PdCuIn₂ (No. 123); HISS; density of states N(E) averaged over approximately EF ± 0.2 eV: 0.226 states/eV per atom; average band velocity magnitude at EF: 11.37 10⁵ m/s
HfZr2Se3Te3 (Cm); rVV10; density of states N(E) averaged over approximately EF ± 0.2 eV: 0.222 states/eV per atom; VRH shear modulus G: 18.82 GPa; modulus of elasticity (Hill average): 46.51 GPa; Hill-averaged Poisson ratio: 0.235
WC-type ZrSe (P-6m2); BEEF-vdW; density of states N(E) averaged over approximately EF ± 0.2 eV: 0.112 states/eV per atom
Cu₅In (No. 189); AM05; density of states N(E) averaged over approximately EF ± 0.2 eV: 0.298 states/eV per atom
CuGaSn (No. 129); HSE06 hybrid DFT; density of states N(E) averaged over approximately EF ± 0.2 eV: 0.329 states/eV per atom
Cs₂LiWF₆ (No. 225); r2SCAN meta-GGA; density of states N(E) averaged over approximately EF ± 0.2 eV: 1.613 states/eV per atom
PtCu₂Al (No. 216); HSE06 hybrid DFT; density of states N(E) averaged over approximately EF ± 0.2 eV: 0.251 states/eV per atom; average band velocity magnitude at EF: 12.85 10⁵ m/s
La₂PtPb₃ (No. 44); BLYP; density of states N(E) averaged over approximately EF ± 0.2 eV: 0.625 states/eV per atom
HfTi₂Ga (No. 47); GAM; density of states N(E) averaged over approximately EF ± 0.2 eV: 1.429 states/eV per atom; average band velocity magnitude at EF: 2.094 10⁵ m/s; isotropically averaged Drude plasma energy: 3.921 eV; product of resistivity and electron mean free path, averaged over directions: 9.666 10⁻¹⁶ Ω m²
Sr₄PtAu (No. 123); HISS; density of states N(E) averaged over approximately EF ± 0.2 eV: 0.409 states/eV per atom
La2InAl (Fm-3m); DFT (PBEsol); density of states N(E) averaged over approximately EF ± 0.2 eV: 0.520 states/eV per atom; average band velocity magnitude at EF: 3.748 10⁵ m/s; VRH shear modulus G: 25.16 GPa; modulus of elasticity (Hill average): 65.45 GPa; elastic constant C11: 68.34 GPa; elastic constant C12: 47.87 GPa
NbMoSi₄ (No. 12), at a pressure of 6 GPa; optB88-vdW; density of states N(E) averaged over approximately EF ± 0.2 eV: 0.271 states/eV per atom